{"compound": "wurtzite aluminium antimonide", "lab value": "AlSb (4-coordinated, F-43m): bulk modulus 57.3 GPa", "method": "PBE", "compression modulus [GPa]": 50}
{"compound": "NbWS4", "space_group": "Cm, monoclinic", "system": "+1.6% uniaxial deformation along [001]", "method": "GFN1-xTB (tight binding)", "density of states N(E) averaged over approximately EF ± 0.2 eV [states/eV per atom]": 0.720, "E_strained − E_unstrained [meV/atom]": 1.779, "σ_uniaxial (tensile > 0) [GPa]": 2.165}
{"compound": "Al4C2Ge", "space_group": "R3m, rhombohedral", "system": "at 8 GPa", "method": "LDA", "volume change [%]": -7.601}
{"compound": "copper tungsten sulfide (Cu2WS4)", "space_group": "P-42m, tetragonal", "system": "(001) biaxial strain, ε = -3%", "method": "PBE+D3(BJ)", "min. optical phonon freq. at Γ (imag. as negative) [cm^-1]": 87.74, "average electronic part of the relative permittivity": 6.700}